First-principles data

Calculations on monoclinic WTa6 in C2/m with PET-MAD-S 1.6 (machine-learned potential) yield a Debye temperature derived from elastic moduli of 205.2 K.
Calculations on orthorhombic Ru5Ni6Co in Immm with PET-OMat-S (machine-learned potential) yield a Debye temperature derived from elastic moduli of 455.1 K.
Calculations on orthorhombic Sc7Co2Se2 in Imm2 with PBEsol yield a Debye temperature derived from elastic moduli of 375.1 K.
With r2SCAN, we obtain for CsRbAu2S4 in P4/m a Debye temperature derived from elastic moduli of 172.2 K.